Simulation summary

r²SCAN gives MnPb3Se2Te2 (Pm) (remark: not the ground state) a theoretical density of 7.151 g/cm^3, an average nearest-neighbor distance ⟨d_NN⟩ of 2.863 Å, a lattice parameter a of 4.638 Å, a b-axis lattice constant of 4.461 Å, a unit-cell parameter c of 12.23 Å and a conventional-cell β of 91.06 deg.
SevenNet-0 (machine-learned potential) gives Fe2PtNi (P3m1) a Hill-averaged shear modulus G_H of 44.90 GPa, a polycrystalline Young's modulus (Hill) of 126.8 GPa, a C11 of 292.6 GPa, a C12 of 233.1 GPa, a C13 of 176.8 GPa and a C33 of 393.4 GPa.
r²SCAN predicts that lithium niobate (LiNbO3) (Pm-3m) (remark: doubtful) has a CBM effective mass of 0.42 m0.
GGA-PBE gives Co2RhNiP2 (P-62m) (uniaxial strain ε = +1% along [0001]) (remark: doubtful) an electronic density of states near the Fermi level (within about 0.4 eV) of 0.795 states/eV per atom and a DOS spin polarization near E_F of -48.25 %.